## moly disulfide, freestanding sheet, double layer, 180° relative rotation, S facing a hollow of the other layer
PBE+D3(BJ) results
interlayer binding energy of the bilayer: 0.468 J/m²

## stannic sulfide, freestanding sheet, bilayer, parallel stacking, S above subsurface S
PET-OMAD-S+D3(BJ) (machine-learned potential) results
interlayer binding energy of the bilayer: 0.467 J/m²